Task: estimate the r2SCAN result for Au3InBiSb in Amm2.
Answer: average distance d_avg from Sb to the 6 nearest atoms 2.927 Å

Q: What does PBEsol give for the (0 0 1) surface of ZnLiNaSe₂ in C2/m (7.9 Å film)?
A: The specific surface energy is 0.30 J/m2.

Q: What does r2SCAN+rVV10 give for Ga(Zn) (site 1 of 2) in Zn₂CdSe₃ in P3m1 (1 in 8) (remark: doubtful: it includes the strain energy of another functional's geometry)?
A: The substitution energy E_sub is 1.39 eV.

Task: estimate the PBEsol result for PdTl6 in P4/mmm.
Answer: DOS near E_F (about ±0.4 eV) 0.460 states/eV per atom

Task: estimate the r2SCAN+D3(BJ) result for P(O) (site 1 of 6) in Zr₃Y₄O₁₂ in P-1 (1 in 24) (remark: doubtful: it includes the strain energy of another functional's geometry).
Answer: substitution energy E_sub 7.11 eV

Q: What does r2SCAN+D4+SOC give for RbCsSb₂S₄ in C2 (remark: doubtful: it includes the strain energy of another functional's geometry)?
A: The E_f is -0.89 eV per atom.

Task: estimate the HSE06 result for Au(Si) (6-fold site) in benitoite-type BaSi₄O₉ (1 in 8).
Answer: calculated largest energy gap near the Fermi level 2.266 eV, calculated gap between the highest occupied and lowest unoccupied levels 2.257 eV, total spin moment m_s of the cell 1 μ_B and largest on-site spin moment 0.428 μ_B

Task: estimate the optB88-vdW result for Zr(Ta) in V₂Ta₂C₃ in P-1 (1 in 10).
Answer: DOS near E_F (about ±0.4 eV) 0.503 states/eV per atom

Task: estimate the r2SCAN result for Zn₅Cu₄Ta in P4/mmm.
Answer: lattice constant a 2.858 Å and c-axis length 16.03 Å

Task: estimate the HSE06 result for the (10-10) surface of AgLaCs₂I₆ in P-3m1 (7.2 Å film).
Answer: calculated band gap 3.64 eV

Q: What does HISS give for S(F) in rubidium hexafluorozirconate in P-3m1 (1 in 18)?
A: The calculated largest energy gap near the Fermi level is 3.344 eV, the calculated gap between the highest occupied and lowest unoccupied levels is 2.999 eV, the total spin moment m_s of the cell is 1 μ_B and the largest on-site spin moment is 0.729 μ_B.

Q: What does mBEEF give for the (101) surface of YGeS in P4/nmm (17.2 Å film) (remark: doubtful)?
A: The DOS near E_F (about ±0.2 eV) is 0.260 states/eV per atom.

Task: estimate the r2SCAN result for Mgᵢ⁰ in Mg₂SeTe in R-3m (52-atom cell).
Answer: largest displacement of a host atom 0.440 Å

Q: What does MS-PBEl give for Bi(Si) (site 1 of 3) in Ni₂VSi₃ in P-4m2 (8.33% Bi)?
A: The DOS near E_F (about ±0.4 eV) is 0.481 states/eV per atom and the DOS spin polarization near E_F is 32.52 %.

Task: estimate the PBEsol result for V(S)⁰ (site 5 of 5) in a sheet of Mo₂WS₅Te (27-atom cell, from the pure elements).
Answer: formation energy E_f 2.96 eV

Task: estimate the r2SCAN result for the (0 1 0) surface of CoMoNbTi in Imm2 (8.5 Å film).
Answer: vacuum work function 4.21 eV